Compound  Case  Theory  Remark  Log10 of the desorption rate constant in s⁻¹ (200 °C)  Log10 of the desorption rate constant in s⁻¹ (300 °C)  Log10 of the desorption rate constant in s⁻¹ (400 °C)
CH3I adsorbed on Co(0001)  -  detailed balance with unit sticking on optB88-vdW//rev-vdW-DF2  the same calculation in rev-vdW-DF2 missed its lab check on binding energies  5.6  7.1  8.2
SiI₂/C49-TiSi₂(021) (Si-terminated, a < c < b)  -  detailed balance with unit sticking on r2SCAN+rVV10//rev-vdW-DF2  the same calculation in rev-vdW-DF2 missed its lab check on binding energies; an adsorbate has partly split; some starts fell apart, so it may be short-lived  -9.4  -4.8  -1.6
Sc(Me-amd)3 adsorbed on Al/Sc-terminated Al3Sc(111)  Me-amd: N,N'-dimethylacetamidinate  detailed balance with unit sticking on r2SCAN+rVV10//rev-vdW-DF2  the same calculation in rev-vdW-DF2 missed its lab check on binding energies  -5.1  -0.2  3.2
ring fragment cyclo[C(CH(CH₃)₂)CH₂CH₂C(CH₃)CHCH] adsorbed on the Ru(101̄1) facet  -  detailed balance with unit sticking on optB88-vdW//rev-vdW-DF2  the same calculation in rev-vdW-DF2 missed its lab check on binding energies; some starts fell apart, so it may be short-lived  -11.3  -6.0  -2.3
TaF₄ on the Al-terminated (110) surface of Al₃Ta  -  detailed balance with unit sticking on RPBE//rev-vdW-DF2  the same calculation in rev-vdW-DF2 missed its lab check on binding energies  -1.7  1.7  4.0
SiF(CH₃)₃ adsorbed on the W (110) facet  -  detailed balance with unit sticking on r2SCAN+rVV10//rev-vdW-DF2  the same calculation in rev-vdW-DF2 missed its lab check on binding energies  9.1  10.2  10.9
MoO₂ adsorbed on the Mo (321) facet  -  detailed balance with unit sticking on RPBE//rev-vdW-DF2  the same calculation in rev-vdW-DF2 missed its lab check on binding energies  -46.4  -35.1  -27.1
cyclo[CH2CH2CH2CH2CH2] adsorbed on N-terminated ε-TaN(10-11)  -  detailed balance with unit sticking on rev-vdW-DF2  this method missed its lab check on binding energies  8.7  10.0  10.9
1,3-cyclohexadiene on the Ir(111) surface  chd: 1,3-cyclohexadiene  detailed balance with unit sticking on RPBE//rev-vdW-DF2  the same calculation in rev-vdW-DF2 missed its lab check on binding energies  10.5  11.9  12.9
SiF4 adsorbed on Si-terminated TaSi2(10-12)  -  detailed balance with unit sticking on rev-vdW-DF2  this method missed its lab check on binding energies  12.9  13.1  13.3
CH₃OH* on Si-terminated t-MoSi₂(112)  -  detailed balance with unit sticking on optB88-vdW//rev-vdW-DF2  the same calculation in rev-vdW-DF2 missed its lab check on binding energies  9.5  10.6  11.3
SiH₃I adsorbed on Ru/Si-terminated CsCl-type RuSi(110)  -  detailed balance with unit sticking on r2SCAN+rVV10//rev-vdW-DF2  the same calculation in rev-vdW-DF2 missed its lab check on binding energies; a pose with a barely broken bond is lower; some starts fell apart, so it may be short-lived  -4.1  -0.5  2.0
ZnCl₂ adsorbed on the Ni (111) facet  -  detailed balance with unit sticking on RPBE//rev-vdW-DF2  the same calculation in rev-vdW-DF2 missed its lab check on binding energies; some starts fell apart, so it may be short-lived  10.1  11.0  11.6
SiCl3F adsorbed on Si-terminated CoSi2(111)  -  detailed balance with unit sticking on r2SCAN+rVV10//rev-vdW-DF2  the same calculation in rev-vdW-DF2 missed its lab check on binding energies  12.4  12.9  13.3
Co/Si-terminated CoSi(100) with adsorbed CH₃NCH₂  -  detailed balance with unit sticking on rev-vdW-DF2  this method missed its lab check on binding energies  -1.0  2.3  4.5
CH₃C(CH₂)OH adsorbed on the Rh (211) facet  -  detailed balance with unit sticking on r2SCAN+rVV10//rev-vdW-DF2  the same calculation in rev-vdW-DF2 missed its lab check on binding energies; the slab's lower magnetic state isn't used  -4.2  -0.4  2.2
CH₂CCH₂ on the Si-terminated (111) surface of NiSi₂  -  detailed balance with unit sticking on rev-vdW-DF2  this method missed its lab check on binding energies  -2.7  0.9  3.5
Al(N(CH3)2)2Cp adsorbed on Al-terminated γ-TiAl(110)  -  detailed balance with unit sticking on r2SCAN+rVV10//rev-vdW-DF2  the same calculation in rev-vdW-DF2 missed its lab check on binding energies; the slab's lower magnetic state isn't used  -7.7  -2.7  0.7
AlH(N(CH₃)₂)2(ads) on CoAl(110) with Al/Co surface termination  -  detailed balance with unit sticking on RPBE//rev-vdW-DF2  the same calculation in rev-vdW-DF2 missed its lab check on binding energies; some starts fell apart, so it may be short-lived  0.7  3.9  6.1
C₂H₄ adsorbate on the Si termination of TiSi(210) (axis convention b < c < a)  -  detailed balance with unit sticking on rev-vdW-DF2  this method missed its lab check on binding energies  8.7  10.0  11.0
SiHF₃ surface species on NiSi(010) with Ni and Si in the outermost layer (axis lengths b < a < c)  -  detailed balance with unit sticking on optB88-vdW//rev-vdW-DF2  the same calculation in rev-vdW-DF2 missed its lab check on binding energies; some starts fell apart, so it may be short-lived  12.2  12.8  13.2
Al/Ni-terminated NiAl(110) with adsorbed SiO  -  detailed balance with unit sticking on optB88-vdW//rev-vdW-DF2  the same calculation in rev-vdW-DF2 missed its lab check on binding energies  -6.4  -2.5  0.3
CO/RhSi(011) (MnP-type, Si-terminated, axes b < a < c)  -  detailed balance with unit sticking on optB88-vdW//rev-vdW-DF2  the same calculation in rev-vdW-DF2 missed its lab check on binding energies  3.6  5.7  7.2
Cu(P(CH3)3)(acac) adsorbed on Al-terminated θ-CuAl2(001)  acac: acetylacetonate  detailed balance with unit sticking on RPBE//rev-vdW-DF2  the same calculation in rev-vdW-DF2 missed its lab check on binding energies; a bond is so stretched that an adsorbate may be little more than its pieces  2.0  5.2  7.4
AlH₂I on the Al-terminated (100) surface of RuAl  -  detailed balance with unit sticking on optB88-vdW//rev-vdW-DF2  the same calculation in rev-vdW-DF2 missed its lab check on binding energies  -8.8  -4.2  -1.0
N/Ti-terminated TiN(100) with adsorbed CO  -  detailed balance with unit sticking on optB88-vdW//rev-vdW-DF2  the same calculation in rev-vdW-DF2 missed its lab check on binding energies  6.5  8.0  9.0
CH₃CHNCH₃/ScSi(010) (Sc/Si-terminated, axis convention c < a < b)  -  detailed balance with unit sticking on r2SCAN+rVV10//rev-vdW-DF2  the same calculation in rev-vdW-DF2 missed its lab check on binding energies; the program warned about an electronic state  -0.2  2.9  5.0
MoOI₄ on the Si-terminated (110) surface of Mo₅Si₃  -  detailed balance with unit sticking on r2SCAN+rVV10//rev-vdW-DF2  the same calculation in rev-vdW-DF2 missed its lab check on binding energies; some starts fell apart, so it may be short-lived  -32.3  -23.4  -17.1
AlH₂(N(CH₃)₂) on the Al/Rh termination of RhAl(110)  -  detailed balance with unit sticking on r2SCAN+rVV10//rev-vdW-DF2  the same calculation in rev-vdW-DF2 missed its lab check on binding energies  -22.5  -15.8  -11.2
AlH2Cp adsorbed on Al-terminated Al3Ti(110)  -  detailed balance with unit sticking on RPBE//rev-vdW-DF2  the same calculation in rev-vdW-DF2 missed its lab check on binding energies  4.6  6.9  8.5
Hacac adsorbed on Si-terminated IrSi(011) (axes b < a < c)  Hacac: acetylacetone (enol)  detailed balance with unit sticking on rev-vdW-DF2  this method missed its lab check on binding energies  1.4  4.5  6.6
H₂ on Ni-terminated delta-Ni₂Si(100) (axes b < a < c)  -  detailed balance with unit sticking on rev-vdW-DF2  this method missed its lab check on binding energies  9.0  9.9  10.6